DFT results

## Sc6Ge2CSe3 (C2/m), (131) surface
r2SCAN results
remark: on (131), with the saddle 0.26 eV below the gas
barrier to splitting gaseous NH3 in r2SCAN: 0.00 eV

## ordered Sr$_2$Ge$_{0.5}$Si$_{0.5}$ (101) (P4/mmm)
r2SCAN results
remark: on (101)
barrier to splitting gaseous NH3 in r2SCAN: 0.00 eV

## Ca2CuO3 (Immm), (001) surface
r2SCAN results
remark: on (001), with the saddle 0.11 eV below the gas
barrier to splitting gaseous NH3 in r2SCAN: 0.00 eV

## trigonal SrCaLaIn₅As₆ (P3m1, No. 156), (11-20) surface plane
r2SCAN results
remark: on (11−20), with the saddle 0.28 eV below the gas
barrier to splitting gaseous NH3 in r2SCAN: 0.00 eV

## Sr$_4$ON (001) (P2/m)
r2SCAN results
remark: on (001), with the saddle 0.19 eV below the gas
barrier to splitting gaseous NH3 in r2SCAN: 0.00 eV

## Sc$_6$As$_5$Se (01-111) (R3m)
r2SCAN results
remark: on the first side of (0 1 −1 11), with the saddle 0.64 eV below the gas
barrier to splitting gaseous NH3 in r2SCAN: 0.00 eV

## Li2GaAlGe2 (P-4m2), (112) surface
r2SCAN results
remark: on (112), with the saddle 0.15 eV below the gas
barrier to splitting gaseous NH3 in r2SCAN: 0.00 eV

## La3Ni13B2 (P6/mmm), (0001) surface
r2SCAN results
remark: on the LaNi2 side of (0001), nearest to Ni
barrier to splitting gaseous NH3 in r2SCAN: 0.05 eV
barrier to splitting adsorbed NH3 in r2SCAN: 0.72 eV
transition-state energy for splitting NH3 in r2SCAN: 0.05 eV
energy of NH3's fragments side by side in r2SCAN: -1.44 eV

## GaY$_4$CaS$_4$ (001) (I4/m)
r2SCAN results
remark: on (001), with the saddle 0.09 eV below the gas
barrier to splitting gaseous NH3 in r2SCAN: 0.00 eV

## VAl$_{23}$Te$_{14}$S$_{22}$ (010) (P1)
r2SCAN results
remark: on the second side of (010), with the saddle 0.58 eV below the gas
barrier to splitting gaseous NH3 in r2SCAN: 0.00 eV

## La$_{24}$OTe$_{45}$I (001) (Cm)
r2SCAN results
remark: on the OTe10I side of (001), with the saddle 0.56 eV below the gas
barrier to splitting gaseous NH3 in r2SCAN: 0.00 eV

## GaLu$_5$Te$_4$ (31-2) (C2/m)
r2SCAN results
remark: on (31−2), with the saddle 0.22 eV below the gas
barrier to splitting gaseous NH3 in r2SCAN: 0.00 eV

## GaY$_4$Te$_3$ (110) (P4$_1$22)
r2SCAN results
remark: on (110), with the saddle 0.07 eV below the gas
barrier to splitting gaseous NH3 in r2SCAN: 0.00 eV

## SnAl$_5$As$_3$Te (010) (Cm)
r2SCAN results
remark: on (010), with the saddle 0.72 eV below the gas
barrier to splitting gaseous NH3 in r2SCAN: 0.00 eV

## Y$_5$SiTe$_4$ (31-2) (C2/m)
r2SCAN results
remark: on (31−2), N next to Y, H to Si and Y
barrier to splitting gaseous NH3 in r2SCAN: 0.04 eV
barrier to splitting adsorbed NH3 in r2SCAN: 1.07 eV
transition-state energy for splitting NH3 in r2SCAN: 0.04 eV

## Al$_3$Fe$_3$Si$_2$ (013) (Pnna)
r2SCAN results
remark: on (013), with the saddle 0.55 eV below the gas
barrier to splitting gaseous NH3 in r2SCAN: 0.00 eV

## Ga$_4$Zn$_2$Cu$_6$Hf (010) (Immm)
r2SCAN results
remark: on the HfZn2Ga2 side of (010), with the saddle 0.09 eV below the gas
barrier to splitting gaseous NH3 in r2SCAN: 0.00 eV

## Ba4SrGe3 (I4/mcm), (112) surface
r2SCAN results
remark: on (112), with the saddle 0.16 eV below the gas
barrier to splitting gaseous NH3 in r2SCAN: 0.00 eV

## GaAl3As4 (P-43m), (110) surface
r2SCAN results
remark: on (110), with the saddle 1.27 eV below the gas
barrier to splitting gaseous NH3 in r2SCAN: 0.00 eV

## Th$_4$Ge$_3$Bi (100) (I4/mmm)
r2SCAN results
remark: on (100), with the saddle 0.08 eV below the gas
barrier to splitting gaseous NH3 in r2SCAN: 0.00 eV

## GaZnCa$_2$ (10-1) (P2$_1$/m)
r2SCAN results
remark: on (10−1), N next to Ca, H to Ca and Zn
barrier to splitting gaseous NH3 in r2SCAN: 0.04 eV
barrier to splitting adsorbed NH3 in r2SCAN: 0.81 eV
transition-state energy for splitting NH3 in r2SCAN: 0.04 eV
energy of NH3's fragments side by side in r2SCAN: -1.62 eV

## FeAl3Si2 (Pbcn), (110) surface
r2SCAN results
remark: on the first side of (110), with the saddle 0.53 eV below the gas
barrier to splitting gaseous NH3 in r2SCAN: 0.00 eV

## Nb$_5$C$_4$H (001) (I4/m)
r2SCAN results
remark: on (001), N next to Nb, H to C and Nb
barrier to splitting gaseous NH3 in r2SCAN: 0.40 eV
barrier to splitting adsorbed NH3 in r2SCAN: 1.38 eV
transition-state energy for splitting NH3 in r2SCAN: 0.4 eV

## Ca3VAs3 (Pnma), (100) surface
r2SCAN results
remark: on (100), N next to Ca, H to As and Ca
barrier to splitting gaseous NH3 in r2SCAN: 0.16 eV
barrier to splitting adsorbed NH3 in r2SCAN: 1.00 eV
transition-state energy for splitting NH3 in r2SCAN: 0.16 eV

## Sc$_3$CSe$_2$ (01-12) (P-3m1)
r2SCAN results
remark: on (01−12), with the saddle 0.34 eV below the gas
barrier to splitting gaseous NH3 in r2SCAN: 0.00 eV

## InNi$_4$Lu (100) (F-43m)
r2SCAN results
remark: on (100), with the saddle 0.40 eV below the gas
barrier to splitting gaseous NH3 in r2SCAN: 0.00 eV

## Ca$_2$Ba$_3$As$_3$ (0001) (P6$_3$/mcm)
r2SCAN results
remark: on (0001), with the saddle 0.10 eV below the gas
barrier to splitting gaseous NH3 in r2SCAN: 0.00 eV

## ThGeO (105) (I4$_1$/amd)
r2SCAN results
remark: on (105), with the saddle 0.28 eV below the gas
barrier to splitting gaseous NH3 in r2SCAN: 0.00 eV

## Hf3Ni3Sb4 (I-43d), (110) surface
r2SCAN results
remark: on (110), with the saddle 0.57 eV below the gas
barrier to splitting gaseous NH3 in r2SCAN: 0.00 eV

## C15b Ni$_4$MgLu (111)
r2SCAN results
remark: on the second side of (111), with the saddle 0.90 eV below the gas
barrier to splitting gaseous NH3 in r2SCAN: 0.00 eV

## La4Au3Ge (Pmm2), (001) surface
r2SCAN results
remark: on the first side of (001), with the saddle 0.07 eV below the gas
barrier to splitting gaseous NH3 in r2SCAN: 0.00 eV

## Al$_2$TeS$_2$ (110) (I4$_1$md)
r2SCAN results
remark: on (110), with the saddle 0.47 eV below the gas
barrier to splitting gaseous NH3 in r2SCAN: 0.00 eV